{"formula": "Pt5GaP (platinum gallium phosphide)", "sg": "P4/mmm, tetragonal", "case": "Cd-for-Ga substitution, 1-in-4 replacement", "xc": "PET-OMat-S (machine-learned potential)", "ΔE_sub [eV]": 0.7}
{"formula": "MnGaSn", "sg": "I4/mmm", "case": "(001) surface, 6.1 Å film", "xc": "HSE", "magnetic moment per atom [μ_B/atom]": 1.3}
{"formula": "YSc4InN6 (yttrium scandium indium nitride)", "sg": "Pm, monoclinic", "xc": "HSE", "calculated widest gap in the density of states around EF [eV]": 1.560, "calculated gap between the highest occupied and lowest unoccupied levels [eV]": 1.560}
{"formula": "Sr2Ag3In4Sn", "sg": "P-4m2", "case": "neutral Sr-on-In antisite (site 1 of 3), 30-atom cell", "xc": "r²SCAN", "average DOS within approximately ±0.4 eV of the Fermi level [states/eV per atom]": 0.409}
{"formula": "LaCuIn intermetallic", "sg": "P31m, trigonal", "case": "Sn-for-In substitution, 1-in-9 replacement", "xc": "r²SCAN", "ΔE_sub [eV]": -0.2}
{"formula": "Hf4Ru7Ge6", "sg": "Im-3m", "case": "Y substituting for Hf, 1 in 8", "xc": "PET-OMat-S (machine-learned potential)", "ΔE_sub [eV]": -0.1}
{"formula": "CaPtSn intermetallic", "sg": "P-62m, hexagonal", "xc": "GGA-PBEsol", "calculated band gap [eV]": 0.0}
{"formula": "ordered AlP0.25As0.25Sb0.5", "sg": "P3m1, trigonal", "case": "(11-20) surface, film 8.3 angstroms in thickness", "xc": "GGA-PBEsol", "ionization potential [eV]": 5.1}
{"formula": "RhCu3 intermetallic", "sg": "I4/mmm, tetragonal", "case": "(100) surface, film 5.5 angstroms in thickness", "xc": "r2SCAN+SOC", "average DOS within approximately ±0.2 eV of the Fermi level [states/eV per atom]": 0.997}
{"formula": "In4Al3As4Sb3", "sg": "R3m, rhombohedral", "case": "neutral Al vacancy (next to 1 As and 3 Sb), 42-atom supercell, referenced to the pure elements", "xc": "GGA-PBEsol", "remark": "doubtful: it relaxed to a cell whose proportions differ from the given one's by over 8%", "formation energy E_f [eV]": 2.4}
{"formula": "K2SBrCl5", "sg": "I4mm, tetragonal", "xc": "PET-MAD-S 1.6+D3(BJ) (machine-learned potential)", "cell volume per atom [Å3/atom]": 26}
{"formula": "FrAsH", "sg": "C2/m", "case": "(010) surface, 5.7 Å film", "xc": "r²SCAN", "ionization potential [eV]": 1.7}